When the reaction Ta(NMe2)5 → Ta(NMe2)4* + NMe2* (Ta(NMe2)5 = pentakis(dimethylamido)tantalum) at a full inhibitor layer of acetic acid (bound by AcOH → C2H3O2* + ½ H2; 7.4 per nm²) on clean (110) surface of tungsten (A = 1.48 nm², P = 10 Pa) is calculated with transition-state theory on rev-vdW-DF2//r2SCAN+rVV10 (remark: not checked against measurements; a surface atom is drawn up, over an unknown barrier; from a constrained structure, not a true saddle; the inhibitors move aside, over an unknown barrier; with estimated vibrations), the Arrhenius activation energy of the reaction from the adsorbed state (250 °C) is 7.55 eV, the log10 of the rate constant of the reaction from the adsorbed state in s⁻¹ (250 °C) is -63.1 and the log10 of the reaction probability per collision (250 °C) is -78.6.